Calculations on a free-standing (001) film of 6 cation layers cut from polar orthorhombic (Pca21) ZrO2 (polar axis c, with 2 × (F⁻ added on the positive face and O replaced by F on the negative face) per 27 Å² cell, faces named by its polarization as cut) with r²SCAN on r²SCAN+rVV10 geometries (remark: not checked against measurements) yield an energy of the crystal that it was cut from relative to the bulk monoclinic (P21/c) phase of 50.0 meV per cation.

With r²SCAN on r²SCAN+rVV10 geometries, we obtain for a free-standing (001) film of 4 cation layers cut from polar orthorhombic (Pca21) HfO2 (polar axis c, in-plane lattice relaxed, with areas as cut, bare, faces named by its polarization as cut) (remark: not checked against measurements) an energy of the crystal that it was cut from relative to the bulk monoclinic (P21/c) phase of 61.7 meV per cation.

Calculations on a freestanding Hf₀.₅Zr₀.₅O₂ membrane with (112) faces and 4 cation layers, derived from the tetragonal P42/nmc polymorph (hkl relative to a 3.6 Å × 3.6 Å × 5.2 Å cell, alternating Hf and Zr cation planes, unpassivated) with PBEsol on r²SCAN+rVV10 geometries (remark: not checked against measurements) yield an energy of the crystal that it was cut from relative to the bulk monoclinic (P21/c) phase of 106.6 meV per cation.